DFT results

| Crystal | Symmetry | Method | net magnetic moment μ [μ_B/atom] |
|---|---|---|---|
| CaHfRh₄Si₄ | P4/mmm, no. 123 | r2SCAN meta-GGA | 0.00 |